First-principles data

We ran DFT-r2SCAN on tetragonal Ga1 In1 Mg6 (space group P4/mmm) and found that its volume is 21.1 Å³/atom.

We ran DFT-r2SCAN on tetragonal Pd1 Sc1 Sn4 (space group I4/mcm) and found that its electrons per atom (filled shells, Sc 3d) is 1.9, its band centre from the Fermi level (filled shells, Sc 3d) is -1.84 eV, its electrons per atom (filled shells, Pd 4d) is 9.3, its band centre from the Fermi level (filled shells, Pd 4d) is -3.62 eV, its electrons per atom (filled shells, Sn 5s) is 1.5 and its band centre from the Fermi level (filled shells, Sn 5s) is -7.18 eV.

We ran DFT-r2SCAN on rhombohedral C1 O1 Y2 (space group R-3m) and found that its states at the Fermi level is 0.021 per eV per atom.

We ran r2SCAN+rVV10 on rhombohedral Bi1 S1 Se1 Tl1 (space group R3m) and found that its mean electron mass is 0.17 m_e.

When CsCoIO6 (space group P312) is calculated with DFT-HSE06, the sizes of the largest moments within atomic spheres (Co) is 0.90 μB.

When Ca3LaY2Te6 (space group C2/m) is calculated with r2SCAN+rVV10, the states at Fermi level with spin-orbit coupling is 0.44 per eV per atom.

When monoclinic F8 Hf1 V2 (space group C2/m) is calculated with r2SCAN+U, the sizes of spin moments (with spin-orbit coupling, V) is 2.26 μB.

We ran DFT-r2SCAN on orthorhombic Ba3 Pd4 Sr3 (space group Amm2) and found that its wavelength (dip in reflectance) is 670 nm and its reflectance (dip in reflectance) is 45 %.

When tetragonal Ca3 Mg4 Sc1 (space group P4/mmm) is calculated with DFT-r2SCAN, the magnetisation is 0.013 T and the spin polarisation at Fermi level is -4 %.

When tetragonal Ga2 Sn1 Y1 (space group P4/mmm) is calculated with DFT-r2SCAN, the states at the Fermi level per eV per atom of its element (Y 4d) is 0.48, the states at the Fermi level per eV per atom of its element (Ga 4s) is 0.14, the states at the Fermi level per eV per atom of its element (Ga 4p) is 0.31, the states at the Fermi level per eV per atom of its element (Sn 5s) is 0.057 and the states at the Fermi level per eV per atom of its element (Sn 5p) is 0.37.

We ran DFT-r2SCAN on cubic Ca2 Cu1 Pd1 (space group Fm-3m) and found that its plasma frequency is 5.68 eV, its rms Fermi velocity is 7.15 ×10⁵ m/s and its resistivity times mean free path is 12.6 ×10⁻¹⁶ Ω m².

We ran DFT-r2SCAN on rhombohedral Mn1 Ni1 S3 (space group R-3) and found that its mean Bader charge (Ni) is 0.84 e, its mean Bader charge (Mn) is 1.31 e and its mean Bader charge (S) is -0.72 e.

When orthorhombic B4 Mn2 Mo3 Ti1 (space group Amm2) is calculated with DFT-r2SCAN, the plasma frequency is 2.06 eV, the rms Fermi velocity is 2.12 ×10⁵ m/s, the resistivity times mean free path is 28.3 ×10⁻¹⁶ Ω m², the lowest plasma frequency is 1.95 eV, the highest plasma frequency is 2.15 eV and the resistivity times mean free path along best axis is 27.4 ×10⁻¹⁶ Ω m².

When FrK4F5 (space group C2/m) is calculated with DFT-r2SCAN, the electrons per atom (filled shells, K 3p) is 6.0, the band centre from the valence band top (filled shells, K 3p) is -10.10 eV, the electrons per atom (filled shells, F 2p) is 5.8 and the band centre from the valence band top (filled shells, F 2p) is -0.51 eV.

We ran DFT-r2SCAN on trigonal As2 O6 Sr1 (space group P-31m) and found that its field gradient Vzz (Sr) is -8.29 ×10²¹ V/m², its field gradient's asymmetry (Sr) is 0.00, its quadrupole coupling size (Sr) is 61.1 MHz, its highest NQR line (Sr) is 10.2 MHz, its field gradient Vzz (As) is 1.00 ×10²¹ V/m² and its field gradient's asymmetry (As) is 0.00.

When orthorhombic Rh1 Sc3 (space group Pnma) is calculated with DFT-r2SCAN, the colour CIELAB (L*) is 76, the colour CIELAB (a*) is 1, the colour CIELAB (b*) is 8 and the colour CIELAB (C*) is 8.